DFT results

* L12 VPt$_3$, ε$_{biax}$ = +1% in the (001) plane: LDA (VWN) density of states within about 0.2 eV of the Fermi level 1.100 states/eV per atom, spin polarisation near the Fermi level 74.18 %, largest spin moment on one atom 1.323 μB [experiment: unstrained VPt3 (phase not stated): ordered moment 1 μB (for V, 1.7 K, atomically ordered)]
* HfCu2Zn in P4/mmm, on the lattice of TiCu2Zn: DFT-r2SCAN density of states within about 0.2 eV of the Fermi level 0.551 states/eV per atom, mean Fermi velocity 6.254 10⁵ m/s
* TaS$_2$ in R-3m, under uniaxial strain of +2% in the [0001] direction: DFT (LDA) density of states within about 0.2 eV of the Fermi level 0.536 states/eV per atom
* RuOCl$_2$ in Immm, at 4 gigapascals: HSE06+D3(BJ) density of states within about 0.2 eV of the Fermi level 0.186 states/eV per atom, mean Fermi velocity 9.375 10⁵ m/s